First-principles data

1. Ti2Sc2O7 (#12): DFT (PBEsol) formation energy per atom -3.37 eV/atom
2. Al2Pd (#225), (111) surface plane, film thickness 13.7 Å: DFT (PBEsol) WF 4.28 eV
3. ordered Al0.25In0.25Ga0.5Sb (#6): mBJ calculated bandgap energy 0.61 eV
4. delafossite copper indium oxide (#166), (11-20) surface plane, film thickness 6.6 Å: DFT (PBEsol) CBM depth below vacuum 4.41 eV
5. Sn8Ge4PbSi3 (#156): DFT-LDA density of states within about 0.4 eV of the Fermi energy 0.226 states/eV per atom
6. Ga2S2Se (#9), (010) surface plane, film thickness 13.1 Å: HSE06@PBE ionization potential (IP) 6.67 eV
7. CoMn2O3 (#71), (001) surface plane, film thickness 17.8 Å: DFT (PBEsol) mean nearest-neighbor separation 2.092 angstrom, slab thickness between the outermost nuclei 16.30 angstrom, shortest nearest-neighbor distance 2.014 angstrom
8. NbNaSe2 (#194), barium at the sodium position (Ba_Na), 12.5% Ba-doped, under +1.2% (0001) epitaxial strain: DFT (PBEsol) cell parameter a 3.559 angstrom, lattice parameter c 15.10 angstrom, average bond length at the dopant site (6 nearest neighbors) 3.082 angstrom, relative variation of the volume per atom 2.263 %
9. SnTiSr2O6 (#225): DFT (PBE) D_calc 5.566 g/cm³, mean nearest-neighbor separation 2.151 angstrom, cell parameter a 8.054 angstrom, mean interatomic distance between strontium and its 12 nearest neighbouring atoms 2.848 angstrom
10. SnGe3 (Cm): GFN1-xTB (tight binding) mean atomic volume 26.2 Å³/atom
11. Al5InN6 (#156), carbon at the nitrogen position (C_N) (site 4 of 6), 5.56% C substitution: HSE06 hybrid DFT (remark: doubtful) cell spin magnetic moment 1 μ_B
12. PtSSe (P21/m), neutral Se vacancy, 24-atom cell, from the pure elements: rev-vdW-DF2 (remark: doubtful: it includes the strain energy of another functional's geometry) formation energy E_f 2.00 eV
13. SnSb2Te4, two-dimensional (2D) nanosheet: SCAN ionization potential (IP) 4.90 eV
14. rocksalt strontium monoselenide, arsenic at the selenium position (As_Se), site fraction 1/16: r2SCAN meta-GGA cell parameter a 6.284 angstrom, average bond length at the dopant site (6 nearest neighbors) 3.159 angstrom, relative variation of the volume per atom 0.271 %
15. ordered PtGe0.5Si0.5 (#11), (010) surface plane, film thickness 5.5 Å: DFT-LDA density of states within about 0.2 eV of the Fermi energy 0.469 states/eV per atom
16. Au2Mn (#139), (001) surface plane, film thickness 17.2 Å: MACE-MPA-0 (machine-learned potential) γ_surf 1.06 J m-2